Calculated properties

Within r2SCAN+SOC, p-type conduction in BaSr$_{2}$As$_{4}$ (space group Fdd2) (remark: The undoped crystal's own electrons and holes change the coefficient by 10 μV/K or more up to 10¹⁸ per cm³ at 600 K and up to 10¹⁹ at 900 K, and the second set's often at heavier doping and lower temperature too. Those values, of which some even have their sign reversed, hang on the gap, and on giving electrons and holes the same relaxation time. r2SCAN usually makes a gap too narrow. HSE06 gives these bands a gap of 1.11 eV) is found to have a S (600 K, doping 1e+18 cm⁻³) of 687 μV K⁻¹, a S (600 K, doping 1e+19 cm⁻³) of 527 μV K⁻¹, a S (600 K, doping 1e+20 cm⁻³) of 330 μV K⁻¹ and a S (600 K, doping 1e+21 cm⁻³) of 139 μV K⁻¹.
P-type conduction in Ba$_{2}$SiSe$_{3}$S (space group P2$_{1}$/m) was studied in r2SCAN+SOC, where its S (600 K, doping 1e+18 cm⁻³) equals 654 μV K⁻¹, its S (600 K, doping 1e+19 cm⁻³) equals 456 μV K⁻¹, its S (600 K, doping 1e+20 cm⁻³) equals 260 μV K⁻¹ and its S (600 K, doping 1e+21 cm⁻³) equals 78 μV K⁻¹.
Within r2SCAN+SOC, p-type conduction in NaBaPdH$_{3}$ (space group P6$_{3}$/mmc) is found to have a S (600 K, doping 1e+18 cm⁻³) of 664 μV K⁻¹, a S (600 K, doping 1e+19 cm⁻³) of 466 μV K⁻¹, a S (600 K, doping 1e+20 cm⁻³) of 271 μV K⁻¹ and a S (600 K, doping 1e+21 cm⁻³) of 98 μV K⁻¹.
Conduction-band electrons in IrSbS$_{4}$ (space group C2/m) was studied in HSE06+SOC, where its S (600 K, doping 1e+18 cm⁻³) equals -688 μV K⁻¹, its S (600 K, doping 1e+19 cm⁻³) equals -491 μV K⁻¹, its S (600 K, doping 1e+20 cm⁻³) equals -307 μV K⁻¹ and its S (600 K, doping 1e+21 cm⁻³) equals -154 μV K⁻¹.